Simulation summary

- Ag5Cu4(100) (Fmm2, No. 42), 7.8 Å slab: PBEsol work function 4.5 eV
- ScPdGa (P-6m2), (11-20) surface, 13.1 Å film: PBEsol work function 4.3 eV